## layered hexagonal phase of GaN containing zinc at 25% and tin at 25% of the cation sites, constrained to stay flat, 0 GPa, Ga24Zn12Sn12N48 quasirandom supercell, single configuration
GGA-PBEsol results
remark: not checked against measurements
a lattice parameter: 3.413 Å
c-axis lattice parameter: 4.835 Å

## Al0.75Sc0.25N in the sodium chloride structure with Be occupying 2.08% of the cation positions and O occupying 2.08% of the anion positions, 0 GPa, Al35Sc12BeN47O quasirandom supercell, single configuration
r2SCAN meta-GGA results
remark: not checked against measurements
a lattice parameter: 4.175 Å

## layered hexagonal phase of AlN containing zinc at 16.7% and hafnium at 16.7% of the cation sites, constrained to stay flat, lattice-matched in plane to wurtzite (0001), biaxially strained by +1%, one SQS supercell (Al32Zn8Hf8N48)
DFT-LDA results
remark: not checked against measurements
a lattice parameter: 3.225 Å
c-axis lattice parameter: 4.497 Å

## aluminum- and yttrium-doped Pca2_1 HfO2 with the two dopants on 3.12% and 3.12% of the cation sites respectively and 1.56% of the O sites vacant for charge compensation, 0 GPa, Hf30AlYO63 quasirandom supercell, single configuration
GGA-PBEsol results
remark: not checked against measurements
a lattice parameter: 5.234 Å
b: 5.026 Å
c-axis lattice parameter: 5.059 Å

## Mg-doped wurtzite ZnS with Mg on 50% of cation sites, 0 GPa, Zn24Mg24S48 quasirandom supercell, single configuration
GGA-PBEsol results
remark: not checked against measurements
a lattice parameter: 3.900 Å
c-axis lattice parameter: 6.330 Å

## perovskite CaTiO3 with 1 Zn for Ti and 2 Nb for Ti in 8 formula units, lowest arrangement found, stress-free, space group P1, pseudocubic axes a ≤ b ≤ c
DFT-LDA results
remark: not checked against measurements
unit cell parameter a: 3.786 Å
lattice constant b: 3.804 Å
c-axis lattice constant: 3.818 Å
formula unit volume V_fu: 54.95 Å³
average M–X–M angle between connected octahedra: 150.9 °
largest deviation of α, β or γ from 90°: 1.6 °

## polar orthorhombic (Pca21) HfO2 with Mg on 6.25% of the cation sites and W on 6.25% of the cation sites, 0 GPa, Hf28Mg2W2O64 quasirandom supercell, single configuration
HSE06 hybrid DFT results
remark: not checked against measurements
a lattice parameter: 5.244 Å
b: 5.012 Å
c-axis lattice parameter: 5.050 Å

## wurtzite GaN with Be on 16.7% of the cation sites and Hf on 16.7% of the cation sites, stress-free, one quasi-random Ga32Be8Hf8N48 cell
DFT-LDA results
remark: not checked against measurements
a lattice parameter: 3.173 Å
c-axis lattice parameter: 5.032 Å

## layered hexagonal (held flat) Al0.75Sc0.25N with Mg on 8.33% of the cation sites and Si on 8.33% of the cation sites, stress-free, one quasi-random Al28Sc12Si4Mg4N48 cell
GGA-PBEsol results
remark: not checked against measurements
a lattice parameter: 3.409 Å
c-axis lattice parameter: 4.240 Å

## Be-Si codoped zincblende GaN with 8.33% and 8.33% of the cations replaced, respectively, 0 GPa, Ga40Be4Si4N48 quasirandom supercell, single configuration
DFT-LDA results
remark: not checked against measurements
a lattice parameter: 4.388 Å

## Li-Ta codoped zincblende GaN with 4.17% and 4.17% of the cations replaced, respectively, 0 GPa, Ga44Li2Ta2N48 quasirandom supercell, single configuration
r2SCAN meta-GGA results
remark: not checked against measurements
a lattice parameter: 4.517 Å

## perovskite-phase LaLuO3, (111) film at 0% biaxial strain, space group Pnma, pseudocubic axes a ≤ b ≤ c
DFT-LDA results
remark: not checked against measurements
unit cell parameter a: 4.086 Å
lattice constant b: 4.086 Å
c-axis lattice constant: 4.120 Å
formula unit volume V_fu: 68.80 Å³
average M–X–M angle between connected octahedra: 142.7 °
largest deviation of α, β or γ from 90°: 0.5 °